First-principles data

With DFT-r2SCAN, we obtain for the (001) surface plane of Hf₅S₈ [C2/m] (terminated by 2 S over 3 Hf and, on the other side, terminated by 2 S over 2 Hf) a mean surface excess energy per unit area of 0.85 J/m2 and a mean surface stress (f_xx + f_yy)/2 (tension positive) of 0.7 N/m.
With r²SCAN+rVV10, we obtain for the (110) surface plane of Sn₂CuSb₃ [Cc] (terminated by Cu over Sb and, on the other side, terminated by Sb over Cu) a mean surface excess energy per unit area of 0.69 J/m2 and a mean surface stress (f_xx + f_yy)/2 (tension positive) of 1.0 N/m.
Calculations on the (010) surface of NiSi3P3 [P21] (ending in half a plane of Si over P and, on the other side, ending in half a plane of Si over Si and 2 Si) with DFT-r2SCAN yield a mean surface excess energy per unit area of 0.74 J/m2 and a mean surface stress (f_xx + f_yy)/2 (tension positive) of 0.7 N/m.
With DFT-r2SCAN, we obtain for the (101) surface plane of Al₈Cu₄Er [I4/mmm] (terminated by half a plane of Al over Al and Cu₂Al₂ and, on the other side, terminated by half a plane of Al over ErCu₂Al₂) a mean surface excess energy per unit area of 1.29 J/m2 and a mean surface stress (f_xx + f_yy)/2 (tension positive) of 2.0 N/m.
With DFT-r2SCAN, we obtain for the (101̄1) surface plane of Sn₂Ni₂TiSc [R3m] (terminated by half a plane of Ni over Sc and, on the other side, terminated by half a plane of Ni over Sn) a mean surface excess energy per unit area of 1.80 J/m2 and a mean surface stress (f_xx + f_yy)/2 (tension positive) of 0.8 N/m.
With DFT-r2SCAN, we obtain for the (111) surface of AuBe [P213] (ending in 3 Be over 3 Au and, on the other side, ending in Au over Be) a mean surface excess energy per unit area of 1.24 J/m2 and a mean surface stress (f_xx + f_yy)/2 (tension positive) of 0.5 N/m.
Calculations on the (110) surface plane of La₅Si₂BO₁₃ [Pm] (terminated by La over 3 O) with DFT-r2SCAN yield a mean surface excess energy per unit area of 1.23 J/m2 and a mean surface stress (f_xx + f_yy)/2 (tension positive) of -0.8 N/m.
With DFT-r2SCAN, we obtain for the (010) surface plane of Al₅GaCo₆ [Cmmm] (terminated by Co₂GaAl over Co₂Al₂ and, on the other side, terminated by Co₂Al₂ over Co₂Al₂) a mean surface excess energy per unit area of 2.16 J/m2 and a mean surface stress (f_xx + f_yy)/2 (tension positive) of 2.5 N/m.
Calculations on the (100) surface plane of MnDyB₄ [Pbam] (terminated by B (out of DyMnB) over B, DyMn (out of DyMnB), B, B, B, B, DyMnB, B, B, DyMnB and B) with DFT-r2SCAN yield a mean surface excess energy per unit area of 3.04 J/m2 and a mean surface stress (f_xx + f_yy)/2 (tension positive) of 1.5 N/m.
Calculations on the (001) surface of Ge7Si25 [P1] (ending in Ge2Si2 over GeSi3, Ge2Si2 and 4 Si and, on the other side, ending in GeSi3 over GeSi3 and 4 Si) with DFT-r2SCAN yield a mean surface excess energy per unit area of 1.35 J/m2, an offset of the empty surface band minimum below the bulk CBM of 0.63 eV and a mean surface stress (f_xx + f_yy)/2 (tension positive) of 1.0 N/m.
With DFT-r2SCAN, we obtain for the (101) surface plane of Ni₃Ge₂ [Pmma] (terminated by half a plane of Ge over 2 Ni and, on the other side, terminated by half a plane of Ge over Ge and Ni) a mean surface excess energy per unit area of 1.71 J/m2 and a mean surface stress (f_xx + f_yy)/2 (tension positive) of 1.3 N/m.
Calculations on the (001) surface of UNi2Ge2 [I4/mmm] (ending in Ge over 2 Ni and, on the other side, ending in U over Ge) with DFT-r2SCAN yield a mean surface excess energy per unit area of 1.58 J/m2 and a mean surface stress (f_xx + f_yy)/2 (tension positive) of 0.4 N/m.
Calculations on the (101̄0) surface plane of Al₉Ni₂Sr [P6/mmm] (terminated by SrAl over 2 Al and, on the other side, terminated by 2 Al over Ni) with DFT-r2SCAN yield a mean surface excess energy per unit area of 1.11 J/m2 and a mean surface stress (f_xx + f_yy)/2 (tension positive) of 1.1 N/m.
Calculations on the (001) surface plane of AlZn₃Au₄La₂ [P4̄m2] (terminated by La over Au and, on the other side, terminated by Zn over 2 Au) with DFT-r2SCAN yield a mean surface excess energy per unit area of 1.12 J/m2 and a mean surface stress (f_xx + f_yy)/2 (tension positive) of 1.2 N/m.
Calculations on the (100) surface of Ba8CuIn2 [C2/m] (ending in Ba over Cu and, on the other side, ending in Ba over Ba and In) with DFT-r2SCAN yield a mean surface excess energy per unit area of 0.43 J/m2 and a mean surface stress (f_xx + f_yy)/2 (tension positive) of 0.4 N/m.
Calculations on the (101̄1) surface plane of Re₂Nd [P6₃/mmc] (terminated by Re over NdRe and, on the other side, terminated by NdRe over Nd) with DFT-r2SCAN yield a mean surface excess energy per unit area of 1.96 J/m2 and a mean surface stress (f_xx + f_yy)/2 (tension positive) of 2.7 N/m.